compound, symmetry, case, functional, result
InGaAsSb, P3m1, -, DFT (PBEsol), a 4.298 Å; length of lattice vector c 7.087 Å
CoPd (11-20), P-6m2, 9.3 Å thick, DFT (PBEsol), work function φ 4.6 eV
Na6S5O, P31m, "neutral S vacancy (site 2 of 3), 36-atom cell, from the pure elements", r2SCAN+D3(BJ)-ATM, defect formation energy 0.5 eV
SnSi3, C2, "neutral native Sn interstitial, 32-atom cell, Si-rich growth conditions", MACE-MPA-0 (machine-learned potential), defect formation energy 0.7 eV